Computed values

Task: estimate the HSE06 result for the orthorhombic ordered In0.5Ga0.5N(100) surface (space group Pmc21) (InN-terminated, with GaN beneath, from the bulk band edges).
Answer: CBM depth below vacuum 3.73 eV

Q: What does r²SCAN+U give for a (001) slab of monoclinic MgTi14O25 (magnesium titanium oxide) (space group C2/c) (terminated by 5 O, with Ti5O5 beneath, from the bulk band edges)?
A: The CBM depth below vacuum is 3.95 eV.

Task: estimate the HSE06 result for the 4H-SiC(11-20) surface (SiC-terminated, with SiC beneath, from the bulk band edges).
Answer: CBM depth below vacuum 3.29 eV
Experimentally, SiC (4H, P63mc) has an electron affinity of 3.7 eV.

Task: estimate the HSE06 result for a (100) slab of monoclinic MgP4 (magnesium phosphide) (space group P21/c) (terminated by half a layer of Mg, with P beneath, from the bulk band edges).
Answer: CBM depth below vacuum 3.12 eV

Task: estimate the r2SCAN result for a (110) slab of orthorhombic Ba2ZnF6 (barium zinc fluoride) (space group Cmce) (F-terminated, with Ba beneath, from the bulk band edges).
Answer: CBM depth below vacuum 0.71 eV

Q: What does HSE06 give for the orthorhombic O9 P2 Th2(201) surface (space group Cmce) (terminated by O (out of ThO), with half a layer of O, OP, Th (out of ThO) and O beneath, from the bulk band edges)?
A: The CBM depth below vacuum is 1.56 eV.

Task: estimate the HSE06 result for the tetragonal La1 O1 Sb1 Zn1(102) surface (space group P4/nmm) (ZnO-terminated, with Sb beneath, from the bulk band edges).
Answer: CBM depth below vacuum 3.23 eV

Q: What does HSE06 give for the rhombohedral Ba1 Ge7 P12(02-21) surface (space group R-3) (P-terminated, with P beneath, from the bulk band edges)?
A: The CBM depth below vacuum is 3.65 eV.

Q: What does HSE06 give for the tetragonal Li2 O15 P2 U3(103) surface (space group I41/amd) (O-terminated, with Li, UO3 (out of U2O5), O, P, O, UO2 (out of U2O5), O, OP and UO4 beneath, from the bulk band edges)?
A: The CBM depth below vacuum is 2.47 eV.

Task: estimate the HSE06 result for the (20-1) surface of Ag2CdGeTe2Se2 (space group C2) (ending in Te over Ge, from the bulk band edges).
Answer: CBM depth below vacuum 4.85 eV

Q: What does r2SCAN give for a (01-12) slab of rhombohedral Ba3In4O9 (barium indium oxide) (space group R32) (BaO-terminated, with O beneath, from the bulk band edges)?
A: The CBM depth below vacuum is 2.08 eV.

Q: What does r²SCAN+rVV10 give for the tetragonal Ag1 Cu1 Ga1 In1 Te4(110) surface (space group I-4) (Te-terminated, with AgGa beneath, from the bulk band edges)?
A: The CBM depth below vacuum is 4.37 eV.

Q: What does r2SCAN give for the (001) surface of Gd11Y5O24 (space group C2) (ending in GdO2 over O, 2 Y, O, GdO2, GdO3 and 2 Gd, from the bulk band edges)?
A: The CBM depth below vacuum is 0.97 eV.

Q: What does r2SCAN give for the (001) surface of HgWO4 (space group C2/c) (ending in half a plane of Hg over 2 O, from the bulk band edges)?
A: The CBM depth below vacuum is 4.66 eV.

Q: What does HSE06 give for a (101) slab of tetragonal SrCrF4 (strontium chromium fluoride) (space group I4/mcm) (F-terminated, with Cr beneath, from the bulk band edges)?
A: The CBM depth below vacuum is 1.76 eV.

Task: estimate the HSE06 result for a (101) slab of tetragonal La2MgO4 (lanthanum magnesium oxide) (space group I4/mmm) (MgO-terminated, with O beneath, from the bulk band edges).
Answer: CBM depth below vacuum 2.09 eV